First-principles data

Task: estimate the DFT (PBEsol) result for diffusion of the pair of substitutional C and a vacancy on Si sites along the coincidence interface of tetragonal WSi2(110) with Ti-terminated TiN(111) (lattices matched 4:9 by surface cells, in-plane rotation 0.2°, TiN lattice strained to fit by 1.2% and 0.4%) (remark: the same calculation in r2SCAN missed its lab check; an idealized interface).
Answer: E_segr vs the same defect in bulk WSi₂ (<0 = bound) -1.22 eV